With r2SCAN meta-GGA, we obtain for Mg4Sr3Si4 (space group I4/mmm) a magnetic moment of 0.00 μB/atom.
Calculations on Ba3In2As4 (space group Pnnm) with HSEsol yield a magnetic moment of 0.00 μB/atom.
Calculations on the (001) facet of Ni5GeTe2 (space group I4/mmm) with r2SCAN meta-GGA yield a work function of 4.44 eV.
Calculations on ordered W0.75Mo0.25C (space group P-6m2) with r2SCAN meta-GGA yield a formation energy of -0.17 eV/atom.
Calculations on HoNaGe2Te4 (space group Pm) with r2SCAN+rVV10 (remark: 4f moments left out) yield a magnetic moment of 0.00 μB/atom.
With DFT (PBEsol), we obtain for the (210) facet of half-Heusler GaPtTa a work function of 4.45 eV.
With r2SCAN, without spin-orbit coupling, over all directions, we obtain for AlAgY2O5 (space group P-6m2) an electron effective mass of 0.81 m_e.
Calculations on Cu in an interstitial position in Ca3(PO4)2 (TCP) (space group R-3m) with r2SCAN, against HSE06's band edges yield a defect's donor level, below the conduction-band bottom of 2.13 eV, a defect's acceptor level, above the valence-band top of 5.35 eV and a defect's deepest level, from the nearer band edge of 2.13 eV.
Calculations on γ-TiCu (space group P4/nmm) with r2SCAN meta-GGA yield a bulk modulus of 145 GPa.
Calculations on Ba2LaSc4In3O2 (space group I4/mmm) with r2SCAN meta-GGA yield a shear modulus of 30 GPa and a Young's modulus of 73 GPa.
Calculations on BaBeGeO4 (space group Pna21) with r2SCAN meta-GGA yield a magnetic moment of 0.00 μB/atom.
With r2SCAN meta-GGA, we obtain for the (110) surface of ScHfFe4 (space group F-43m) a surface energy of 2.45 J/m2.
Calculations on SnWO4 (stannous tungstate) (space group P2_1/c) with r2SCAN, of the electrons alone, at long wavelengths yield a birefringence of 0.139 and a refractive index of 2.305.
With r2SCAN+rVV10, we obtain for the (10-14) surface of Sn2TeSe (space group R3m) a surface energy of 0.33 J/m2.
With r2SCAN meta-GGA, we obtain for the (110) facet of Al2Lu2S2F7 (space group I4/mmm) a work function of 3.89 eV.
With r2SCAN+U, we obtain for beta-FeB4O7 a bulk modulus of 229 GPa.